| Formula | Space group | Case | Method | Remark | Result |
|---|---|---|---|---|---|
| cubic TiNb | #227 | - | AM05 | - | electronic density of states near the Fermi level (within about 0.2 eV) 1.935 states/eV per atom; average band velocity magnitude at EF 3.346 10⁵ m/s |
| trigonal Ni2AgGa2 | #164 | - | r2SCAN | - | electronic density of states near the Fermi level (within about 0.2 eV) 0.444 states/eV per atom |
| Zr2RuSi2 | Immm | +1% uniaxial strain along [001], other dimensions held | r2SCAN | - | electronic density of states near the Fermi level (within about 0.2 eV) 0.519 states/eV per atom; total energy per atom referenced to zero strain 1.680 meV atom⁻¹; uniaxial stress (+ tensile, − compressive) 3.145 GPa |
| trigonal TaTi2SiC4 | #156 | - | AM05 | - | electronic density of states near the Fermi level (within about 0.2 eV) 0.290 states/eV per atom |
| rhombohedral CuSnAsTe | #160 | - | MS-PBEl | - | electronic density of states near the Fermi level (within about 0.2 eV) 0.198 states/eV per atom; average band velocity magnitude at EF 4.738 10⁵ m/s |
| hexagonal MgTi5 | #187 | - | rVV10 | - | electronic density of states near the Fermi level (within about 0.2 eV) 1.047 states/eV per atom |
| TaMoSi2 | Pmm2 | - | r2SCAN+rVV10 | - | electronic density of states near the Fermi level (within about 0.2 eV) 0.510 states/eV per atom; average band velocity magnitude at EF 4.643 10⁵ m/s; directionally averaged bare plasma frequency 4.962 eV; ⟨ρλ⟩ (orientational average) 11.00 10⁻¹⁶ Ω m² |
| 1T-NbSe2 | P-3m1 | - | BEEF-vdW | - | electronic density of states near the Fermi level (within about 0.2 eV) 0.641 states/eV per atom; average band velocity magnitude at EF 4.264 10⁵ m/s |
| orthorhombic In3Sn | #59 | - | LDA | doubtful | electronic density of states near the Fermi level (within about 0.2 eV) 0.448 states/eV per atom |
| tetragonal iron diarsenide (FeAs2) | #140 | - | PBEsol | - | electronic density of states near the Fermi level (within about 0.2 eV) 0.623 states/eV per atom |
| monoclinic Al4N2PSb | #6 | uniaxially strained by +1.5% along [001] | LDA | - | electronic density of states near the Fermi level (within about 0.2 eV) 0.124 states/eV per atom; total energy per atom referenced to zero strain 1.497 meV atom⁻¹; uniaxial stress (+ tensile, − compressive) 1.880 GPa |
| alpha-tungsten carbide | - | strained +6.75% in shear between [0001] and [11-20] | HSE06 | - | electronic density of states near the Fermi level (within about 0.2 eV) 0.100 states/eV per atom; total energy per atom referenced to zero strain 49.80 meV atom⁻¹; shear stress τ 22.79 GPa |